Computed values

When Na migration by the interstitial mechanism in TaB2 [P6/mmm] is calculated with PBEsol on r2SCAN geometries (remark: not checked against measurements), the migration barrier (within the (001) plane) is 1.29 eV, the migration barrier (in all three dimensions) is 1.98 eV, the solution energy at the highest saddle (against bulk Na) is 13.14 eV, the energy of the true interstitial above the lowest form, where it takes a host atom's site is 1.09 eV and the migration barrier as a true interstitial, never resting on a host atom's site is 0.19 eV.